Simulation summary

compound; symmetry; system; functional; remark; classical barrier for hole capture at charge state 0 (configuration-coordinate diagram) [eV]; nonradiative hole capture barrier in the Marcus approximation, charge state 0 before capture [eV]
monoclinic HfO₂; P2₁/c; O interstitial, total magnetization (μB): 1 for q = +1, 0 for q = 0; HSE06; "one vibration describes it poorly; the host also self-traps holes; from an extrapolated curve; such barriers missed their lab check, and real ones can be far lower"; 0.05; 0.06